Simulation summary

tetragonal molybdenum arsenide (MoAs) (I4$_1$md), same cell size and shape as NbAs
functional: DFT (PBEsol)
density of states within about 0.2 eV of the Fermi level: 0.770 states/eV per atom
mean Fermi velocity: 3.274 10⁵ m/s

orthorhombic magnesium zinc oxide (MgZn$_3$O$_4$) (Pmm2), -3% (001) biaxial strain
functional: PET-OMat-S (machine-learned potential)
remark: without LO-TO splitting
highest zone-center phonon frequency: 550 cm⁻¹

orthorhombic tantalum niobium oxide (TaNb$_3$O$_8$) (Cmmm), +1% (001) biaxial strain
functional: DFT (PBEsol)
longest distance from O to its first shell of neighbours: 2.087 Å
strain normal to the (001) plane: -0.991 %

orthorhombic yttrium gold titanium oxide (YAuTi$_2$O$_6$) (Pmn2$_1$)
functional: HSE06 hybrid DFT
theoretical smallest direct gap: 2.660 eV

tetragonal Ga$_2$BC$_2$ (I4/mmm)
functional: r²SCAN+SOC
theoretical band gap: 0.00 eV

tetragonal scandium aluminum nitride (ScAlN$_2$) (P4/mmm), -2% [100] uniaxial strain
functional: DFT (PBEsol)
lattice constant c: 4.337 Å
density: 4.234 g/cm³
mean distance to the nearest neighbour: 2.126 Å
shortest distance from Al to its first shell of neighbours: 2.126 Å
longest distance from Al to its first shell of neighbours: 2.168 Å
mean transverse strain: 0.371 %

monoclinic scandium indium nitride (Sc$_4$In$_3$N$_7$) (Cm)
functional: r2SCAN meta-GGA
theoretical band gap: 2.00 eV

Fe6InO8 (Fm-3m)
functional: PBE+U
volume: 14.6 Å³ per atom

HfZr3C4 (C2/m), -1.5% biaxial strain in the (010) plane
functional: RPBE
density of states within about 0.2 eV of the Fermi level: 0.145 states/eV per atom
energy relative to the unstrained cell: 9.308 meV/atom
mean in-plane stress, positive in tension: -7.779 GPa

CdZnSe2 (R3m)
functional: DFT (PBE)
remark: without LO-TO splitting
highest zone-center phonon frequency: 199 cm⁻¹

orthorhombic intermetallic AgPd$_2$Au (Cmmm)
functional: DFT-LDA
density: 13.99 g/cm³
mean distance to the nearest neighbour: 2.712 Å
lattice constant a: 2.844 Å
lattice constant b: 4.649 Å
lattice constant c: 9.292 Å
mean distance from the Pd site to its 10 nearest neighbours: 2.748 Å

trigonal Si$_3$Ge$_2$Sn (P3m1)
functional: DFT (PBE)
formation energy: 0.10 eV per atom

hexagonal intermetallic Ti$_7$V (P$\bar{6}$m2)
functional: DFT (PBEsol)
lattice constant a: 2.874 Å
lattice constant c: 18.20 Å
density: 4.924 g/cm³
mean distance to the nearest neighbour: 2.795 Å
shortest distance from V to its first shell of neighbours: 2.714 Å
longest distance from V to its first shell of neighbours: 2.874 Å

rutile TiO2 (P42/mnm), +2% uniaxial strain along [001]
functional: GW (G₀W₀@PBE)
theoretical band gap: 3.07 eV
experiment: unstrained TiO2 (rutile, P42/mnm): band gap 3.0 eV

monoclinic Co$_2$SiO$_4$ (P2$_1$/c)
functional: PBE+U
formation energy: -2.15 eV per atom
experiment: Co2SiO4 (Pnma): formation enthalpy -353 kcal/mol (single crystal, 298 K)

delafossite CuInO$_2$ (R$\bar{3}$m), +2% (0001) biaxial strain
functional: DFT (PBE)
theoretical band gap: 0.26 eV